Calculated properties

r²SCAN predicts that LiLa3Al6Th4Si6O10 (R3m) has a cell volume per atom of 18 Å³/atom.
r2SCANh predicts that CsLu4Ga3Hf2O15 (P3) has a cell volume per atom of 15 Å³/atom.
r2SCAN+rVV10 gives Al2Te5 (I4/m, no. 87) a cell volume per atom of 32 Å³/atom.
r²SCAN predicts that InO (Pnnm, no. 58) has a cell volume per atom of 18 Å³/atom.